First-principles data

Calculations on a (100) film of SrPt2ZnGe (about 9 Å thick (on the ordered crystal's own axes), with Ir for the outermost Pt) with DFT (PBEsol) yield a workfunction of 3.87 eV.
With HISS, we obtain for NiAu5In4 (C2/m) a calculated energy gap of 0.00 eV.
Calculations on the (110) surface of CaY5Ru4 (P4/mmm) (9.6 Å film) with DFT (PBEsol) yield a surface energy σ of 1.37 J m-2.
With r2SCAN meta-GGA, we obtain for the (010) surface of SrMg5Pd2 (Immm) (4.1 Å film) (remark: doubtful) an electronic DOS in a window of about ±0.2 eV centered on the Fermi energy of 0.494 states/eV per atom.
With DFT (PBEsol), we obtain for a B-on-N substitution (B_N) in MnN (I4/mmm) (1 of 16 replaced) a unit-cell parameter a of 2.901 Å, a c-axis lattice parameter of 4.038 Å, a ⟨d⟩ from the doped site to its 6 NNs of 2.028 Å and an atomic volume change ΔΩ/Ω0 of -0.153 %.
Calculations on TiTaCo₂ (P4/mmm) with r2SCAN meta-GGA yield an electronic DOS in a window of about ±0.2 eV centered on the Fermi energy of 0.649 states/eV per atom and an avg. Fermi velocity vF of 3.168 10⁵ m/s.
With EAM (force field), we obtain for TaCo5 (Cmmm) a G_Hill of 72.65 GPa, a Hill-averaged Young's modulus of 194.1 GPa, a Poisson's ratio (Voigt–Reuss–Hill average) of 0.336, an aggregate compressional wave velocity VP of 5.182 km s⁻¹, a shear sound speed (polycrystalline) of 2.575 km s⁻¹ and an elastic Debye temperature θD of 375.6 K.
With HSE06 hybrid DFT, we obtain for Mg₃Ge₂ (P4/mbm) an electronic DOS in a window of about ±0.4 eV centered on the Fermi energy of 0.222 states/eV per atom.
With r2SCAN meta-GGA, we obtain for the (010) surface of NbCo2B2 (Cmc21) (4.7 Å film) an electronic DOS in a window of about ±0.2 eV centered on the Fermi energy of 0.744 states/eV per atom.
With HSE06 hybrid DFT, we obtain for the (110) surface of RbCuC2 (P4/mmm) (12.6 Å film) a calculated lowest direct bandgap of 3.107 eV.
With HSE06 hybrid DFT, we obtain for a (001) thin film of TiPt₄ (slab thickness of about 14 Å, indexed in the ordered cell, Pt atoms nearest the surface replaced with Ir) a workfunction of 4.61 eV.
Calculations on the TiAl(010) surface (Pmma) (17.4 Å thin film) with DFT (PBEsol) yield a surface energy σ of 1.71 J m-2.